Computed values

Calculations on orthorhombic SrNi₂Si₂ (space group No. 63) with r2SCAN meta-GGA yield a C11 of 197 GPa, a C12 of 70.6 GPa, a C13 of 9.5 GPa, a C22 of 158 GPa, a C23 of 42.3 GPa and a C33 of 89.9 GPa. With r2SCAN meta-GGA, we obtain for Ti3Rh4Al8 (space group Fm-3m) a C11 of 267 GPa, a C12 of 106 GPa and a C44 of 113 GPa.